Calculated properties

According to rev-vdW-DF2, InSTeY [R3̄m] has an enthalpy of formation of -1.3 eV atom⁻¹.
At the DFT (LDA) level, Co2CuIn [P4/mmm] shows an electronic density of states near the Fermi level (within about 0.2 eV) of 1.603 states/eV per atom, a spin polarization near the Fermi level of -80.28 % and a largest atomic spin magnetic moment of 1.402 μ_B.
At the hybrid DFT (HSE06) level, the Ta-Ru compound Ta₇Ru [Im3̄m] shows a lowest zone-centre optic mode frequency (negative when imaginary) of 76.29 cm⁻¹.
At the vdW-DF2 level, As₅Fe₄O₁₃ [P1̄] (remark: not the ground state; doubtful: it includes the strain energy of another functional's geometry) shows an enthalpy of formation of -1.3 eV atom⁻¹.
According to DFT-PBEsol, EuCo4P3 [P4/mmm] (on the lattice of EuCu4P3) has a bulk modulus of 69 GPa.
At the DFT (r2SCAN) level, K2TaAlO6 [Fm-3m] (-4.5% uniaxial strain along [001]) shows an electronic density of states near the Fermi level (within about 0.2 eV) of 0.593 states/eV per atom, an energy difference ΔE with respect to the unstrained lattice of 23.50 meV atom⁻¹ and a uniaxial stress σ (positive in tension) of -15.16 GPa.
At the hybrid DFT (HSE06) level, Pd2AuTe6 [P-31m] shows an average volume per atom of 25 Å^3/atom.
According to TM, YGe₃ (yttrium germanide) [I4/mmm] has an electronic density of states near the Fermi level (within about 0.4 eV) of 0.422 states/eV per atom.
At the PET-MAD-S 1.6 (machine-learned potential) level, In₅N₄P [R3m] shows a bulk modulus of 115 GPa.
According to DFT (r2SCAN), Pt₅SSe₈Te [P3m1] ((0001)-plane biaxial strain: +2%) has an electronic density of states near the Fermi level (within about 0.4 eV) of 0.283 states/eV per atom.
According to DFT-PBEsol, Ag3Mn3VS8 [R-3m] (+1.5% biaxial strain in the (0001) plane, other dimensions held) has a net spin moment of 0.8 μB per atom.
According to WC, RbIrS₂ (rubidium iridium sulfide) [P6₃/mmc] (remark: doubtful: it includes the strain energy of another functional's geometry) has an enthalpy of formation of -0.7 eV atom⁻¹.
At the PET-OMat-S (machine-learned potential) level, the Hf-Pd-Ag compound HfPd₆Ag [Cmmm] (chemically ordered, Cmmm) shows a shear sound speed (polycrystalline) of 2.110 km s⁻¹ and a θD from elastic constants of 279.9 K.
According to PET-OMAD-S (machine-learned potential), Hf₄Nb₃C₆ (hafnium niobium carbide) [R3̄m] has a lowest zone-centre optic mode frequency (negative when imaginary) of -30.82 cm⁻¹.
According to SevenNet-l3i5 (machine-learned potential), BaAl₂Hf₂O₈ (barium aluminum hafnium oxide) [P3̄] has an average volume per atom of 18 Å^3/atom.
At the vdW-DF level, the Sc-Pt-In compound Sc₅Pt₄In [P4/mmm] (remark: doubtful: it includes the strain energy of another functional's geometry) shows an enthalpy of formation of -1.1 eV atom⁻¹.